Formula; Space group; System; Functional; D(E) averaged from about 0.4 eV below to about 0.4 eV above EF [states/eV per atom]
trigonal Ta₂Nb₂W₇Mo; P3m1; neutral tungsten-site vacancy (V_W) (next to 4 Ta and 4 W), cell size N_atoms = 36; PBEsol; 0.582